First-principles data

InTlBr₄Cl₂ [C2] | HSE06 with spin-orbit coupling | difference between the direct and fundamental band gaps (HSE06+SOC) 0.13 eV | HSE06 band gap reduction due to spin-orbit coupling 0.07 eV
MgTeO₄ [Cmmm] | HSE06 with spin-orbit coupling | difference between the direct and fundamental band gaps (HSE06+SOC) 0.00 eV | HSE06 band gap reduction due to spin-orbit coupling -0.01 eV
thallium magnesium fluoride fluoroperovskite | HSE06 with spin-orbit coupling | difference between the direct and fundamental band gaps (HSE06+SOC) 0.13 eV | HSE06 band gap reduction due to spin-orbit coupling 0.22 eV